{"compound": "H-terminated Si(100)-(2×1) (one H per dimer atom)", "system": "surface Si atom (bonded to H and 2 Si, and to O of the adsorbate; 0.1 Å above the adsorbate-free surface's top heavy atom) beside reacted Co(CO)3(NO) (inserted into a surface Si-Si bond), coverage 0.85 per nm²", "method": "r2SCAN+rVV10", "remark": "other products may be lower", "bond length Si-H [Å]": 1.49, "shortest bond length Si-Si [Å]": 2.33, "longest bond length Si-Si [Å]": 2.36, "bond length Si-O (to the adsorbate) [Å]": 1.69}